[r2SCAN+rVV10] CF4 adsorbed on the bare (111) facet of Rh, molecular adsorption, coverage 1.01 nm⁻²: minimum nonbonded F(ads)···Rh(surf) distance = 3.17 Å, largest change in d(C–F) from the free to the adsorbed molecule = -0.003 Å